According to r2SCAN+rVV10, KHfO2F [P4/mmm] has a formation energy of -3.39 eV/atom.